First-principles data

We ran r²SCAN on Ni2ZnAl2 (space group P4/mbm, tetragonal) and found that its 450 nm reflectance is 56 %, its 550 nm reflectance is 58 %, its 633 nm reflectance is 62 % and its 650 nm reflectance is 63 %.